Simulation summary

Q: What does DFT-r2SCAN give for monoclinic yttrium sesquioxide (No. 12) (+4.5% biaxial strain parallel to (010))?
A: The orientationally averaged effective hole mass (harmonic average) is 1.404 m₀, the strain energy per atom is 44.01 meV/atom and the average in-plane normal stress (+ tensile, − compressive) is 11.34 GPa.

Q: What does GAM give for monoclinic LaY₂Co₄Ga₂ intermetallic (No. 12)?
A: The N(E) within ~0.2 eV of EF is 1.048 states/eV per atom, the spin polarization around the Fermi energy is -37.70 % and the maximum atom-resolved spin moment is 1.375 μB.